CH₃CN adsorbed on the Si-terminated CoSi₂(111) surface | detailed balance with unit sticking on optB88-vdW//rev-vdW-DF2 (remark: the same calculation in rev-vdW-DF2 missed its lab check on binding energies) | log10 of the desorption rate constant in s⁻¹ at 200 °C 5.3 | log10 of the desorption rate constant in s⁻¹ at 300 °C 7.3 | log10 of the desorption rate constant in s⁻¹ at 400 °C 8.8
amorphous Ga-Zn-O with Ga:Zn = 5:1, Ga atom (bonded to 5 O; 3.56 Å from the defect) at an O vacancy holding one H (charge -1; as H on metal; the missing O was bonded to 2 Ga and 1 Zn; nearest metals Ga at 1.2 Å, Ga at 1.8 Å, Zn at 2.5 Å, Ga at 3.3 Å and Ga at 3.3 Å) | r2SCAN (remark: not checked against measurements; a learned potential made the glass; metals trap two of the electrons, and in HSE06 such forms are almost never as stable as charge +1; without the cell's charged background, about 0.2 eV higher per unit of positive charge; with the core hole its sign may differ) | initial-state Ga 1s core-level binding energy shift relative to the Ga average in the defect-free film -0.13 eV | initial-state Ga 1s core-level binding energy shift relative to the same atom in the defect-free structure -0.14 eV
amorphous In-Ga-Zn oxide (In:Ga:Zn = 2:1:3), In atom (bonded to 5 O; 2.99 Å from the defect) at an O vacancy (charge +2; the missing O was bonded to 1 In, 1 Ga and 2 Zn; nearest metals Zn at 2.1 Å, Zn at 2.1 Å, In at 2.4 Å, Ga at 2.6 Å and In at 3.0 Å) | r2SCAN (remark: such values missed their lab check, which had only other elements; a learned potential made the glass; the sign means little, as η is near 1) | C_Q(¹¹⁵In) -142 MHz | quadrupolar asymmetry 0.96
amorphous 2:1:2 indium-gallium-zinc oxide, O atom (bonded to 1 In, 1 Ga and 1 Zn; 3.19 Å from the defect) at an O vacancy (charge +2; the missing O was bonded to 1 In, 1 Ga and 1 Zn; nearest metals Zn at 2.3 Å, Ga at 2.7 Å, In at 3.0 Å, In at 3.1 Å and Ga at 3.4 Å) | LAK on r²SCAN geometries (remark: such values missed their lab check; a learned potential made the glass; the sign means little, as η is near 1) | ¹⁷O quadrupolar coupling constant C_Q 4.82 MHz
low-density amorphous InGaZnO₄ (4.75 g/cm³), O atom (neighbours Zn at 1.87 Å (which has 3 O), Zn at 1.95 Å (4 O), Ga at 2.04 Å (3 O); 2.96 Å from the defect) at an O vacancy (charge 0; the missing O was bonded to 1 In and 2 Ga; nearest metals Ga at 1.5 Å, In at 1.9 Å, Ga at 2.7 Å, Zn at 3.2 Å and Zn at 3.3 Å) | LAK ΔSCF on r²SCAN geometries (remark: not checked against measurements; a learned potential made the glass) | XPS chemical shift ΔEb of the O 1s level relative to its mean in the defect-free film -0.07 eV
pristine α-Al₂O₃(0001), Si atom (bonded to 2 H and 2 I, and to O of the surface) of intact adsorbed SiH2I2, at a coverage of 0.73/nm² | r²SCAN on r²SCAN+rVV10 geometries (remark: at best metastable, as a reacted form is lower) | Q_Bader of Si (ground state) 2.50 e | final-state Bader charge of Si, including the core-hole charge 1.52 e | Bader electron gain ΔN of the adsorbate in response to core ionization (overestimates the transferred charge) 0.34
CO adsorbed on CoSi(100) exposing both Co and Si atoms | rev-vdW-DF2 (remark: this method missed its lab check on binding energies) | harmonic free energy of adsorption at 10 Pa and 200 °C -0.92 eV | harmonic free energy of adsorption at 10 Pa and 300 °C -0.69 eV | harmonic free energy of adsorption at 10 Pa and 400 °C -0.46 eV
Al₂O₃ layer on the (0001) surface of GaN, O atom (bonded to 2 Al at 1.69 to 1.71 Å with an angle of 98°; 2.9 Å from the defect's centre; 5.1 Å into the amorphous Al2O3 from the interface at the Ga face (0001) of GaN) at an O vacancy (charge +2; 4.8 Å into the amorphous Al2O3 from the interface at the Ga face (0001) of GaN) in a stack | HSE06 ΔSCF (remark: atoms' shifts narrowly missed their lab check; one small model of the interface; the glass has partly ordered; includes a wider rearrangement of the stack) | O 1s binding energy shift relative to the average inside the defect-free amorphous Al₂O₃ -1.29 eV
bare (110) face of RuAl, surface Ru atom (bonded to 6 Al and 4 Ru, and to O and Mo of the adsorbate; 0.1 Å below the adsorbate-free surface's top heavy atom) beside reacted MoO2Cl2 (split into Cl2MoO (on Al and Ru) and O (on Al and Ru)), at a coverage of 1.00/nm² | r²SCAN ΔSCF on r²SCAN+rVV10 geometries (remark: its lab check passed, but had no case like this; other products may be lower) | ΔEB(Ru 3d5/2) relative to the substrate line 0.86 eV | initial-state contribution to the substrate-referenced ruthenium 3d5/2 binding-energy shift 0.86 eV | final-state (screening) contribution to the Ru 3d5/2 binding energy shift from the substrate line 0.00 eV
polar orthorhombic (Pca21) ZrO2, (111) film at +2% biaxial strain, uniform polarization reversal with oxygen crossing the cation planes, through Pbcm | PBEsol (remark: the same calculation in r2SCAN+rVV10 missed its lab check; real films switch at far lower fields) | Ec (intrinsic, max. path slope, forward) 15.0 MV/cm | theoretical intrinsic coercivity from the steepest slope of the polarization-reversal path, backward 15.0 MV/cm
oxygen vacancy near the a-HfO₂/a-Al₂O₃ interface, distance to interface 2 = 5.1 Å, in a-Al₂O₃, Al coordination number 3 | HSE06 (remark: one site in one model; not converged with the cell's size; a lower structure may be missing; this method missed its lab check) | (+2/0) charge transition level above the VBM of amorphous HfO₂ 3.46 eV | energy from the +2/0 transition level up to the amorphous HfO₂ CBM 2.10 eV | (+2/0) charge transition level above the VBM of amorphous Al₂O₃ 3.41 eV | energy from the +2/0 transition level up to the amorphous Al₂O₃ CBM 2.03 eV
dissociation of adsorbed SiH₃Cl into SiH₃* and Cl* on Si-terminated C54 TiSi₂(111) | r²SCAN+rVV10//rev-vdW-DF2 (remark: the same calculation in rev-vdW-DF2 missed its lab check; a pose with a barely broken bond is lower) | forward barrier Ea,fwd, referenced to the adsorbed reactant 0.22 eV